PtTiMo2Te8 [Pmm2, No. 25]
functional: PBE
remark: doubtful: it includes the strain energy of another functional's geometry
formation energy: -0.2 eV per atom